crystal & space group & method & interband ε$_2$ averaged over 800–2500 nm \\
\hline
Bi$_3$Ca$_2$Sn$_3$ & P-62m & r²SCAN+rVV10 & 22 \\
BaHfZn$_4$ & P6/mmm & r2SCAN & 22 \\
IrTe$_6$Ti$_2$ & C2/m & r²SCAN+rVV10 & 12 \\
Nb$_2$Rh$_9$Sc & P4/mmm & r2SCAN & 43 \\
AsHf$_2$Zn & P2$_1$/m & r2SCAN & 21 \\
TiTe$_2$ (titanium ditelluride) & R-3m & r²SCAN+rVV10 & 20 \\
La$_4$P$_9$Rh$_8$ & Cmcm & r2SCAN & 25 \\
NiSiSr & P2$_1$/c & r2SCAN & 28 \\
Hf$_3$Rh$_4$Si$_4$ & Immm & r2SCAN & 22 \\
Cu$_2$SnTi & Pmmn & r2SCAN & 32 \\
Co$_3$CrTi$_4$ & P4/mmm & r2SCAN & 28 \\
Hf$_2$Sn & Pnma & r2SCAN & 35 \\